First-principles data

compound	space group	functional	result
trigonal NbPt2SSe5	P3m1	rev-vdW-DF2	ρ_calc 7.910 g cm⁻³; mean nearest-neighbor separation 2.532 Å; lattice parameter a 3.656 Å; c 16.50 Å; mean bond length between the Nb site and its 6 nearest neighbours 2.594 Å
Na2MgTiS4	I-42m	PBEsol	ρ_calc 2.516 g cm⁻³; mean nearest-neighbor separation 2.482 Å; lattice parameter a 7.172 Å; c 6.323 Å; mean bond length between the Ti site and its 4 nearest neighbours 2.273 Å
trigonal Co4Pt3Ni3	P3m1	r²SCAN	ρ_calc 13.29 g cm⁻³; mean nearest-neighbor separation 2.494 Å; lattice parameter a 2.629 Å; c 20.80 Å; mean bond length between the Pt site and its 12 nearest neighbours 2.692 Å
tetragonal Zn2PbSe4	I-42m	PBEsol	ρ_calc 6.161 g cm⁻³; mean nearest-neighbor separation 2.483 Å; lattice parameter a 5.517 Å; c 11.58 Å; mean bond length between the Pb site and its 4 nearest neighbours 2.691 Å